Relaxed structures from a DFT study of the reaction HI* → H* + I* on Si-terminated Mo3Si(110) precovered with 6.7 I per nm²

They can include metastable forms and reference structures, such as a clean host or a free molecule. Learned potentials proposed many of the starting structures, and made any amorphous part.

A slab (I9Mo48Si24), relaxed in rev-vdW-DF2 with the first 32 atoms held:
81
Lattice="11.9807 0 0 -3.9936 11.2955 0 0 0 25" pbc="T T F"
Si 5.99 0 6
Si 9.984 1.412 6
Si 1.997 2.824 6
Si 5.99 4.236 6
Si -1.997 5.648 6
Si 1.997 7.06 6
Si 5.99 8.472 6
Si -1.997 9.884 6
Mo 0.499 0.706 6.865
Mo 3.494 0.706 6.865
Mo -0.499 3.53 6.865
Mo 8.486 3.53 6.865
Mo 4.493 6.354 6.865
Mo 7.488 6.354 6.865
Mo 0.499 9.178 6.865
Mo 3.494 9.178 6.865
Mo 7.987 0.706 7.729
Mo 5.99 2.118 7.729
Mo 3.994 3.53 7.729
Mo 1.997 4.942 7.729
Mo 0 6.354 7.729
Mo -1.997 7.766 7.729
Mo 7.987 9.178 7.729
Mo 5.99 10.589 7.729
Mo 1.498 2.118 8.594
Mo 10.483 2.118 8.594
Mo 6.489 4.942 8.594
Mo 9.485 4.942 8.594
Mo 2.496 7.766 8.594
Mo 5.491 7.766 8.594
Mo -1.498 10.589 8.594
Mo 1.498 10.589 8.594
Si 3.993 1.407 9.436
Si 7.994 2.809 9.424
Si 0 4.234 9.431
Si 7.982 7.068 9.43
Si -0.007 8.477 9.434
Si 3.997 9.883 9.438
Si 0.004 0.015 9.46
Si 3.976 5.634 9.451
Mo 9.439 0.591 10.344
Mo 6.568 0.787 10.322
Mo 5.427 3.454 10.3
Mo 1.446 6.28 10.313
Mo -1.443 6.451 10.317
Mo -2.575 9.111 10.325
Mo 6.546 9.287 10.331
Mo 2.538 3.585 10.353
Mo 9.984 3.524 11.086
Mo 7.975 4.926 11.107
Mo 5.983 6.343 11.092
Mo 4.006 7.772 11.121
Mo 2.001 9.179 11.14
Mo 0.001 10.598 11.095
Mo 1.999 0.722 11.175
Mo 0.005 2.117 11.175
Mo 4.366 1.994 12.1
Mo 7.598 2.331 12.099
Mo 0.401 4.78 12.074
Mo 3.595 5.057 12.136
Mo 8.368 7.561 12.093
Mo -0.353 7.939 12.108
Mo 4.35 10.354 12.241
Mo 7.607 10.769 12.28
Si 6.017 0.028 12.663
Si 9.96 1.395 12.688
Si 5.915 4.173 12.67
Si -2.002 5.682 12.654
Si 1.95 7.027 12.695
Si 6.026 8.482 12.687
Si -2.013 9.868 12.678
Si 2.037 2.893 12.888
I 4.877 1.045 14.765
I 8.601 2.372 14.775
I -0.637 4.967 14.755
I 3.254 6.168 14.816
I 7.269 7.234 14.756
I -0.823 8.847 14.804
I 4.075 9.954 14.963
I 7.686 10.915 14.993
I 1.816 2.568 15.5
